La2AlIrO6 (P2_1/c, #14), (112) face / DFT-r2SCAN / surface energy: 1.54 J/m²
MgBeGeO4 (Pnma, #62), (111) face / DFT-r2SCAN / surface energy: 1.57 J/m²
ZrWC2 (P6_3/mmc, #194), (10-12) face / DFT-r2SCAN / surface energy: 2.50 J/m²
Cs4Li4Cu2Ga2Se5S3 (P2, #3), (11-1) face / DFT-r2SCAN (remark: may be polar) / surface energy: 0.32 J/m²
Al5P3Te3 (Cc), (13-3) surface / DFT-r2SCAN / surface energy: 0.66 J/m²
W2Si (P4_2/mnm, #136), (310) face / DFT-r2SCAN (remark: perhaps lowered by a distortion) / surface energy: 2.36 J/m²
BeSnAsP (Cc, #9), (10-1) face / DFT-r2SCAN / surface energy: 0.95 J/m²
SrCoGa6 (P4/mmm), (102) surface, no spin / DFT-r2SCAN / surface energy: 0.95 J/m²
SnOF2 (Pnma, #62), (100) face / r²SCAN+rVV10 / surface energy: 0.13 J/m²
Sc4Zr9S24 (C2/m), (001) surface / r²SCAN+rVV10 / surface energy: 0.30 J/m²
Cr2B (I4/mcm, #140), (312) face, spin-paired calculation / DFT-r2SCAN / surface energy: 3.79 J/m²
Al3O3(PO4) (C2, #5), (111) face / DFT-r2SCAN / surface energy: 1.25 J/m²
CuHgZnAlTe4 (Pc, #7), (210) face / r²SCAN+rVV10 / surface energy: 0.40 J/m²
SiB6CP6 (R3m, #160), (01-12) face / r²SCAN+rVV10 (remark: may be polar) / surface energy: 2.47 J/m²
KSrBiMoO6 (Pna2_1, #33), (110) face / DFT-r2SCAN / surface energy: 0.38 J/m²
Sr3Al2N4 (Pnna, #52), (111) face / r²SCAN+rVV10 / surface energy: 1.27 J/m²
ZrVZn4 (P4/mmm, #123), (001) face / DFT-r2SCAN / surface energy: 1.35 J/m²
Ti2CuAuSi2 (P-4m2), (001) surface / DFT-r2SCAN / surface energy: 1.63 J/m²
Sr2SnGeO6 (I4/m, #87), (100) face / DFT-r2SCAN / surface energy: 1.29 J/m²
SrMgPd (Pnma), (101) surface / DFT-r2SCAN / surface energy: 0.64 J/m²
GaN (Pm-3n, #223), (211) face / DFT-r2SCAN / surface energy: 1.30 J/m²
BeCoAlO4 (Pnma, #62), (010) face, spin-paired calculation / DFT-r2SCAN (remark: may be polar) / surface energy: 2.63 J/m²
Ag7Bi8As9 (Pm, #6), (001) face / r²SCAN+rVV10 / surface energy: 0.50 J/m²
Sn8TeS7 (R3, #146), (01-12) face / r²SCAN+rVV10 / surface energy: 0.32 J/m²
YSc2O4 (Cmcm, #63), (001) face / DFT-r2SCAN / surface energy: 1.39 J/m²
Li2SrSiO4 (Ama2, #40), (110) face / DFT-r2SCAN / surface energy: 0.91 J/m²
Pr3Nd2Ge3 (P63/mcm), (10-10) surface / DFT-r2SCAN / surface energy: 1.01 J/m²
LaSe2 (P2_1/c, #14), (10-2) face / r²SCAN+rVV10 / surface energy: 0.78 J/m²
CaSb3S3Br5 (Pm, #6), (101) face / r²SCAN+rVV10 / surface energy: 0.26 J/m²
PtGe3O8 (C2/m), (100) surface / DFT-PBEsol (remark: may be polar) / surface energy: 1.36 J/m²
W4As (P4/nmm, #129), (001) face / DFT-r2SCAN / surface energy: 0.12 J/m²
Na2HfTeO6 (P2_1/c, #14), (112) face / DFT-r2SCAN / surface energy: 1.53 J/m²